Computed values

An O atom (bonded to 1 In, 1 Ga and 2 Zn at 1.94 to 2.18 Å) in low-density non-crystalline InGaZnO4 (mass density 4.75 g/cm³) (quenched structure 8, no defects) was studied in HSE06 on r2SCAN geometries (remark: such values missed their lab check; a learned potential made the glass), where its ¹⁷O quadrupolar coupling constant C_Q equals -5.03 MHz.